Formula & Case & Theory & Remark & Island binding energy per atom with respect to well-separated adatoms (> 0 if bound) [eV] & ΔE for detaching one adatom to infinite separation on the surface [eV] \\
\hline
Al_n cluster (n = 3) on silylated α-cristobalite SiO2(101) (OSiMe3 coverage 2.4 nm⁻², OH coverage 2.4 nm⁻²) & lowest total energy among the structures sampled, no cluster-surface reaction & rev-vdW-DF2 & the same calculation in r2SCAN+rVV10 missed its lab check; may include a change of the surface itself; an atom lies within the surface; includes the cost of raising sunken adatoms to the surface; rests on an intact structure that is metastable against reacting with the surface & 0.68 & 1.48 \\